CoRu (Pmma, orthorhombic), (001) surface by RPBE -> work function Φ 4.7 eV
ScSbO4 (P2/c, monoclinic) by r2SCAN+rVV10 -> splitting between the lowest and next conduction bands at the conduction band minimum 1.15 eV, minimum splitting between the top two valence bands near the VBM 0.29 eV, effective hole mass m_h* along the direction of smallest mass 1.76 m₀, hole effective mass in the heaviest direction 1.90 m₀, energy separation between the VBM and the opposite-spin valence band edge 0.00 eV, separation ΔE between the top valence band and the next lower band at the hole band edge 0.47 eV
zinc metagermanate (P4/mbm, tetragonal) by HSE -> theoretical E_g 3.2 eV
Ba4C7 (P212121, orthorhombic) by r2SCAN+rVV10 -> formation enthalpy -0.1 eV per atom